Simulation summary

unimolecular rate theory on ωB97M-V//PBE0-D3(BJ) predicts that gaseous SiCl3OH (10 Pa diluted in 100 Pa N2) (remark: this method missed its lab check on main-group rates) has a log10(k_tot/s⁻¹) for one-step unimolecular decomposition at 100 °C of -23.0, a log10(k_tot/s⁻¹) for one-step unimolecular decomposition at 200 °C of -15.0, a log10(k_tot/s⁻¹) for one-step unimolecular decomposition at 300 °C of -10.1, a log10(k_tot/s⁻¹) for one-step unimolecular decomposition at 400 °C of -6.7 and a temperature at which the total single-step unimolecular decomposition rate constant reaches 0.01 s⁻¹ of 615 °C. unimolecular rate theory on PBE0-D3(BJ) predicts that gaseous HCHO (10 Pa diluted in 100 Pa N2) (remark: the same calculation in ωB97M-V missed its lab check on main-group rates) has a log10(k_tot/s⁻¹) for one-step unimolecular decomposition at 100 °C of -36.6, a log10(k_tot/s⁻¹) for one-step unimolecular decomposition at 200 °C of -26.6, a log10(k_tot/s⁻¹) for one-step unimolecular decomposition at 300 °C of -20.1 and a log10(k_tot/s⁻¹) for one-step unimolecular decomposition at 400 °C of -15.5. unimolecular rate theory on r2SCAN-D4//PBE0-D3(BJ) gives gaseous CH3C(CH3)C(CH3)CH3 (10 Pa diluted in 100 Pa N2) (remark: the same calculation in ωB97M-V missed its lab check on main-group rates; faster routes may be missing) a log10(k_tot/s⁻¹) for one-step unimolecular decomposition at 100 °C of -20.4, a log10(k_tot/s⁻¹) for one-step unimolecular decomposition at 200 °C of -13.4, a log10(k_tot/s⁻¹) for one-step unimolecular decomposition at 300 °C of -8.8, a log10(k_tot/s⁻¹) for one-step unimolecular decomposition at 400 °C of -5.5 and a temperature at which the total single-step unimolecular decomposition rate constant reaches 0.01 s⁻¹ of 555 °C. unimolecular rate theory on ωB97M-V//PBE0-D3(BJ) gives gaseous Al(C2H5)I2 (10 Pa in 100 Pa of N2) (remark: this method missed its lab check on main-group rates) a log10(k_tot/s⁻¹) for one-step unimolecular decomposition at 100 °C of -8.5, a log10(k_tot/s⁻¹) for one-step unimolecular decomposition at 200 °C of -4.0, a log10(k_tot/s⁻¹) for one-step unimolecular decomposition at 300 °C of -1.1, a log10(k_tot/s⁻¹) for one-step unimolecular decomposition at 400 °C of 1.0 and a temperature at which the total single-step unimolecular decomposition rate constant reaches 0.01 s⁻¹ of 265 °C. unimolecular rate theory on CCSD(T)//PBE0-D3(BJ) gives gaseous Zn(C2H5)F (10 Pa diluted in 100 Pa N2) (remark: the same calculation in ωB97M-V missed its lab check on main-group rates) a log10(k_tot/s⁻¹) for one-step unimolecular decomposition at 100 °C of -19.4, a log10(k_tot/s⁻¹) for one-step unimolecular decomposition at 200 °C of -12.6, a log10(k_tot/s⁻¹) for one-step unimolecular decomposition at 300 °C of -8.1, a log10(k_tot/s⁻¹) for one-step unimolecular decomposition at 400 °C of -4.9 and a temperature at which the total single-step unimolecular decomposition rate constant reaches 0.01 s⁻¹ of 525 °C. unimolecular rate theory on r2SCAN-D4//PBE0-D3(BJ) gives gaseous AlH(CH3)2 (10 Pa in 100 Pa of N2) (remark: the same calculation in ωB97M-V missed its lab check on main-group rates; faster routes may be missing) a log10(k_tot/s⁻¹) for one-step unimolecular decomposition at 100 °C of -29.5, a log10(k_tot/s⁻¹) for one-step unimolecular decomposition at 200 °C of -18.8, a log10(k_tot/s⁻¹) for one-step unimolecular decomposition at 300 °C of -11.5, a log10(k_tot/s⁻¹) for one-step unimolecular decomposition at 400 °C of -6.9 and a temperature at which the total single-step unimolecular decomposition rate constant reaches 0.01 s⁻¹ of 570 °C. unimolecular rate theory on CCSD(T)//PBE0-D3(BJ) predicts that gaseous AlH(N(CH3)2)2 (10 Pa diluted in 100 Pa N2) (remark: the same calculation in ωB97M-V missed its lab check on main-group rates) has a log10(k_tot/s⁻¹) for one-step unimolecular decomposition at 100 °C of -12.4, a log10(k_tot/s⁻¹) for one-step unimolecular decomposition at 200 °C of -7.0, a log10(k_tot/s⁻¹) for one-step unimolecular decomposition at 300 °C of -3.4, a log10(k_tot/s⁻¹) for one-step unimolecular decomposition at 400 °C of -0.9 and a temperature at which the total single-step unimolecular decomposition rate constant reaches 0.01 s⁻¹ of 350 °C. unimolecular rate theory on r2SCAN-D4//PBE0-D3(BJ) predicts that gaseous Al(N(CH3)2)2(iPr-amd) (10 Pa in 100 Pa of N2, iPr-amd: N,N'-diisopropylacetamidinate) (remark: the same calculation in ωB97M-V missed its lab check on main-group rates) has a log10(k_tot/s⁻¹) for one-step unimolecular decomposition at 100 °C of -14.3, a log10(k_tot/s⁻¹) for one-step unimolecular decomposition at 200 °C of -7.3, a log10(k_tot/s⁻¹) for one-step unimolecular decomposition at 300 °C of -3.1, a log10(k_tot/s⁻¹) for one-step unimolecular decomposition at 400 °C of -0.8 and a temperature at which the total single-step unimolecular decomposition rate constant reaches 0.01 s⁻¹ of 340 °C. unimolecular rate theory on ωB97M-V//PBE0-D3(BJ) predicts that gaseous Al(acac)(CH3)2 (10 Pa in 100 Pa of N2, acac: acetylacetonate) (remark: this method missed its lab check on main-group rates) has a log10(k_tot/s⁻¹) for one-step unimolecular decomposition at 100 °C of -19.5, a log10(k_tot/s⁻¹) for one-step unimolecular decomposition at 200 °C of -12.7, a log10(k_tot/s⁻¹) for one-step unimolecular decomposition at 300 °C of -8.2, a log10(k_tot/s⁻¹) for one-step unimolecular decomposition at 400 °C of -5.1 and a temperature at which the total single-step unimolecular decomposition rate constant reaches 0.01 s⁻¹ of 535 °C. unimolecular rate theory on ωB97M-V//PBE0-D3(BJ) gives gaseous Zn(C2H5)(dmap) (10 Pa in 100 Pa of N2, dmap: 1-dimethylamino-2-propoxide) (remark: this method missed its lab check on main-group rates) a log10(k_tot/s⁻¹) for one-step unimolecular decomposition at 100 °C of -7.1, a log10(k_tot/s⁻¹) for one-step unimolecular decomposition at 200 °C of -2.8, a log10(k_tot/s⁻¹) for one-step unimolecular decomposition at 300 °C of 0.1, a log10(k_tot/s⁻¹) for one-step unimolecular decomposition at 400 °C of 2.1 and a temperature at which the total single-step unimolecular decomposition rate constant reaches 0.01 s⁻¹ of 225 °C. unimolecular rate theory on ωB97M-V//PBE0-D3(BJ) gives gaseous SiCl3OCH3 (10 Pa diluted in 100 Pa N2) (remark: this method missed its lab check on main-group rates) a log10(k_tot/s⁻¹) for one-step unimolecular decomposition at 100 °C of -35.0, a log10(k_tot/s⁻¹) for one-step unimolecular decomposition at 200 °C of -24.8, a log10(k_tot/s⁻¹) for one-step unimolecular decomposition at 300 °C of -18.1, a log10(k_tot/s⁻¹) for one-step unimolecular decomposition at 400 °C of -13.1 and a temperature at which the total single-step unimolecular decomposition rate constant reaches 0.01 s⁻¹ of 770 °C. unimolecular rate theory on CCSD(T)//PBE0-D3(BJ) gives gaseous cyclo[C(CH3)CH2CH2CH2CH2CH] (10 Pa diluted in 100 Pa N2) (remark: the same calculation in ωB97M-V missed its lab check on main-group rates; faster routes may be missing) a log10(k_tot/s⁻¹) for one-step unimolecular decomposition at 100 °C of -24.1, a log10(k_tot/s⁻¹) for one-step unimolecular decomposition at 200 °C of -16.2, a log10(k_tot/s⁻¹) for one-step unimolecular decomposition at 300 °C of -11.1, a log10(k_tot/s⁻¹) for one-step unimolecular decomposition at 400 °C of -7.5 and a temperature at which the total single-step unimolecular decomposition rate constant reaches 0.01 s⁻¹ of 630 °C. unimolecular rate theory on r2SCAN-D4//PBE0-D3(BJ) gives gaseous AlH2Cl (10 Pa diluted in 100 Pa N2) (remark: the same calculation in ωB97M-V missed its lab check on main-group rates) a log10(k_tot/s⁻¹) for one-step unimolecular decomposition at 100 °C of -29.1, a log10(k_tot/s⁻¹) for one-step unimolecular decomposition at 200 °C of -20.5, a log10(k_tot/s⁻¹) for one-step unimolecular decomposition at 300 °C of -14.9 and a log10(k_tot/s⁻¹) for one-step unimolecular decomposition at 400 °C of -11.0. unimolecular rate theory on ωB97M(2)//PBE0-D3(BJ) gives gaseous Al(CH3O)I2 (10 Pa diluted in 100 Pa N2) (remark: the same calculation in ωB97M-V missed its lab check on main-group rates) a log10(k_tot/s⁻¹) for one-step unimolecular decomposition at 100 °C of -13.3, a log10(k_tot/s⁻¹) for one-step unimolecular decomposition at 200 °C of -7.7, a log10(k_tot/s⁻¹) for one-step unimolecular decomposition at 300 °C of -4.1, a log10(k_tot/s⁻¹) for one-step unimolecular decomposition at 400 °C of -1.5 and a temperature at which the total single-step unimolecular decomposition rate constant reaches 0.01 s⁻¹ of 375 °C. unimolecular rate theory on CCSD(T)//PBE0-D3(BJ) gives gaseous Al(C2H5)2Br (10 Pa diluted in 100 Pa N2) (remark: the same calculation in ωB97M-V missed its lab check on main-group rates) a log10(k_tot/s⁻¹) for one-step unimolecular decomposition at 100 °C of -7.4, a log10(k_tot/s⁻¹) for one-step unimolecular decomposition at 200 °C of -3.1, a log10(k_tot/s⁻¹) for one-step unimolecular decomposition at 300 °C of -0.2, a log10(k_tot/s⁻¹) for one-step unimolecular decomposition at 400 °C of 1.8 and a temperature at which the total single-step unimolecular decomposition rate constant reaches 0.01 s⁻¹ of 235 °C. unimolecular rate theory on r2SCAN-D4//PBE0-D3(BJ) gives gaseous Al(C2H5)2F (10 Pa diluted in 100 Pa N2) (remark: the same calculation in ωB97M-V missed its lab check on main-group rates) a log10(k_tot/s⁻¹) for one-step unimolecular decomposition at 100 °C of -5.3, a log10(k_tot/s⁻¹) for one-step unimolecular decomposition at 200 °C of -1.5, a log10(k_tot/s⁻¹) for one-step unimolecular decomposition at 300 °C of 1.0, a log10(k_tot/s⁻¹) for one-step unimolecular decomposition at 400 °C of 2.8 and a temperature at which the total single-step unimolecular decomposition rate constant reaches 0.01 s⁻¹ of 185 °C. unimolecular rate theory on CCSD(T)//PBE0-D3(BJ) predicts that gaseous SiH3OH (10 Pa diluted in 100 Pa N2) (remark: the same calculation in ωB97M-V missed its lab check on main-group rates) has a log10(k_tot/s⁻¹) for one-step unimolecular decomposition at 100 °C of -24.9, a log10(k_tot/s⁻¹) for one-step unimolecular decomposition at 200 °C of -16.8, a log10(k_tot/s⁻¹) for one-step unimolecular decomposition at 300 °C of -11.5, a log10(k_tot/s⁻¹) for one-step unimolecular decomposition at 400 °C of -7.8 and a temperature at which the total single-step unimolecular decomposition rate constant reaches 0.01 s⁻¹ of 660 °C. unimolecular rate theory on ωB97M(2)//PBE0-D3(BJ) predicts that gaseous Al(CH3CH(CH3)O)(C2H5)2 (10 Pa diluted in 100 Pa N2) (remark: the same calculation in ωB97M-V missed its lab check on main-group rates) has a log10(k_tot/s⁻¹) for one-step unimolecular decomposition at 100 °C of -9.7, a log10(k_tot/s⁻¹) for one-step unimolecular decomposition at 200 °C of -4.9, a log10(k_tot/s⁻¹) for one-step unimolecular decomposition at 300 °C of -1.7, a log10(k_tot/s⁻¹) for one-step unimolecular decomposition at 400 °C of 0.6 and a temperature at which the total single-step unimolecular decomposition rate constant reaches 0.01 s⁻¹ of 290 °C. unimolecular rate theory on r2SCAN-D4//PBE0-D3(BJ) predicts that gaseous SiH2F2 (10 Pa diluted in 100 Pa N2) (remark: the same calculation in ωB97M-V missed its lab check on main-group rates) has a log10(k_tot/s⁻¹) for one-step unimolecular decomposition at 100 °C of -33.9, a log10(k_tot/s⁻¹) for one-step unimolecular decomposition at 200 °C of -23.9, a log10(k_tot/s⁻¹) for one-step unimolecular decomposition at 300 °C of -17.4 and a log10(k_tot/s⁻¹) for one-step unimolecular decomposition at 400 °C of -12.8. unimolecular rate theory on ωB97M(2)//PBE0-D3(BJ) predicts that gaseous Al(C2H5)2(MeCp) (10 Pa diluted in 100 Pa N2) (remark: the same calculation in ωB97M-V missed its lab check on main-group rates) has a log10(k_tot/s⁻¹) for one-step unimolecular decomposition at 100 °C of -10.6, a log10(k_tot/s⁻¹) for one-step unimolecular decomposition at 200 °C of -5.7, a log10(k_tot/s⁻¹) for one-step unimolecular decomposition at 300 °C of -2.4, a log10(k_tot/s⁻¹) for one-step unimolecular decomposition at 400 °C of -0.1 and a temperature at which the total single-step unimolecular decomposition rate constant reaches 0.01 s⁻¹ of 315 °C. unimolecular rate theory on ωB97M-V//PBE0-D3(BJ) gives gaseous CH2CHOH (10 Pa diluted in 100 Pa N2) (remark: this method missed its lab check on main-group rates; faster routes may be missing) a log10(k_tot/s⁻¹) for one-step unimolecular decomposition at 100 °C of -32.0, a log10(k_tot/s⁻¹) for one-step unimolecular decomposition at 200 °C of -22.2, a log10(k_tot/s⁻¹) for one-step unimolecular decomposition at 300 °C of -15.8, a log10(k_tot/s⁻¹) for one-step unimolecular decomposition at 400 °C of -11.3 and a temperature at which the total single-step unimolecular decomposition rate constant reaches 0.01 s⁻¹ of 790 °C. unimolecular rate theory on ωB97M(2)//PBE0-D3(BJ) predicts that gaseous Al(N(CH3)2)2(dmap) (10 Pa in 100 Pa of N2, dmap: 1-dimethylamino-2-propoxide) (remark: the same calculation in ωB97M-V missed its lab check on main-group rates) has a log10(k_tot/s⁻¹) for one-step unimolecular decomposition at 100 °C of -11.1, a log10(k_tot/s⁻¹) for one-step unimolecular decomposition at 200 °C of -6.0, a log10(k_tot/s⁻¹) for one-step unimolecular decomposition at 300 °C of -2.7, a log10(k_tot/s⁻¹) for one-step unimolecular decomposition at 400 °C of -0.3 and a temperature at which the total single-step unimolecular decomposition rate constant reaches 0.01 s⁻¹ of 325 °C. unimolecular rate theory on r2SCAN-D4//PBE0-D3(BJ) gives gaseous SiH2I2 (10 Pa diluted in 100 Pa N2) (remark: the same calculation in ωB97M-V missed its lab check on main-group rates) a log10(k_tot/s⁻¹) for one-step unimolecular decomposition at 100 °C of -21.4, a log10(k_tot/s⁻¹) for one-step unimolecular decomposition at 200 °C of -14.1, a log10(k_tot/s⁻¹) for one-step unimolecular decomposition at 300 °C of -9.3, a log10(k_tot/s⁻¹) for one-step unimolecular decomposition at 400 °C of -6.1 and a temperature at which the total single-step unimolecular decomposition rate constant reaches 0.01 s⁻¹ of 600 °C. unimolecular rate theory on CCSD(T)//PBE0-D3(BJ) predicts that gaseous Zn(C2H5)Cl (10 Pa diluted in 100 Pa N2) (remark: the same calculation in ωB97M-V missed its lab check on main-group rates) has a log10(k_tot/s⁻¹) for one-step unimolecular decomposition at 100 °C of -17.8, a log10(k_tot/s⁻¹) for one-step unimolecular decomposition at 200 °C of -11.3, a log10(k_tot/s⁻¹) for one-step unimolecular decomposition at 300 °C of -7.0, a log10(k_tot/s⁻¹) for one-step unimolecular decomposition at 400 °C of -4.0 and a temperature at which the total single-step unimolecular decomposition rate constant reaches 0.01 s⁻¹ of 490 °C.